According to DFT-r2SCAN, ε-vanadyl phosphate (No. 9) has a crystal density of 3.29 g cm⁻³, a ΔE vs. competing phases of -71 meV atom⁻¹ and an energy of cohesion of 5.61 eV per atom. According to DFT-r2SCAN, cubic As6Ir7Lu4 (No. 229) has a crystal density of 14.49 g cm⁻³, a ΔE vs. competing phases of 52 meV atom⁻¹, an energy of cohesion of 5.83 eV per atom and a DOS at the Fermi level of 0.30 per eV per atom. At the r2SCAN+U level, NaGdFe2Ti4O12 (P42mc) shows a crystal density of 5.25 g cm⁻³ and a ΔE vs. competing phases of 10 meV atom⁻¹. According to DFT-r2SCAN, Hf8C2O (C2/m) has a crystal density of 12.81 g cm⁻³, a ΔE vs. competing phases of 84 meV atom⁻¹, an energy of cohesion of 7.15 eV per atom and a DOS at the Fermi level of 0.37 per eV per atom. According to DFT-r2SCAN, tetragonal NaScSi (No. 129) has a crystal density of 2.03 g cm⁻³, a ΔE vs. competing phases of 268 meV atom⁻¹ and an energy of cohesion of 3.57 eV per atom. According to r2SCAN+D4, tetragonal lithium iodide (No. 129) has a crystal density of 4.02 g cm⁻³. In experiments on LiI (B1, Fm-3m), the density is 4.06 g/cm³. According to DFT-r2SCAN, CaZnSbBr (P-3m1) has a crystal density of 4.39 g cm⁻³, a ΔE vs. competing phases of 10 meV atom⁻¹ and an energy of cohesion of 3.07 eV per atom. According to DFT-r2SCAN, HfTiMoC3 (P-3m1) has a crystal density of 9.13 g cm⁻³, a ΔE vs. competing phases of 31 meV atom⁻¹, an energy of cohesion of 7.34 eV per atom and a DOS at the Fermi level of 0.03 per eV per atom. At the r2SCAN+rVV10 level, hexagonal lutetium oxyselenide (No. 194) shows a crystal density of 9.54 g cm⁻³, a ΔE vs. competing phases of -88 meV atom⁻¹ and an energy of cohesion of 6.92 eV per atom. According to DFT-r2SCAN, ZrTe (P-6m2) has a crystal density of 7.46 g cm⁻³, a ΔE vs. competing phases of -24 meV atom⁻¹ and a DOS at the Fermi level of 0.13 per eV per atom. At the DFT-PBEsol level, cubic PaSi3 (No. 221) shows a crystal density of 7.75 g cm⁻³, a ΔE vs. competing phases of -73 meV atom⁻¹ and a DOS at the Fermi level of 0.62 per eV per atom. According to r2SCAN+rVV10, HgZnGeS4 (I-4) has a crystal density of 5.04 g cm⁻³ and an energy of cohesion of 3.18 eV per atom. At the DFT-r2SCAN level, tetragonal Ga2N4ZnZr (No. 121) shows a crystal density of 5.86 g cm⁻³, a ΔE vs. competing phases of 102 meV atom⁻¹ and an energy of cohesion of 4.79 eV per atom. According to r2SCAN+rVV10, PdAu2SiSe4 (Ibam) has a crystal density of 7.29 g cm⁻³ and an energy of cohesion of 3.75 eV per atom. According to DFT-r2SCAN, cubic Al3MgSi4 (No. 229) has a crystal density of 2.85 g cm⁻³, a ΔE vs. competing phases of 399 meV atom⁻¹, an energy of cohesion of 3.53 eV per atom and a DOS at the Fermi level of 0.48 per eV per atom. At the DFT-r2SCAN level, tetragonal Ba2O4W (No. 139) shows a crystal density of 7.90 g cm⁻³, a ΔE vs. competing phases of 142 meV atom⁻¹, an energy of cohesion of 6.00 eV per atom and a DOS at the Fermi level of 0.19 per eV per atom.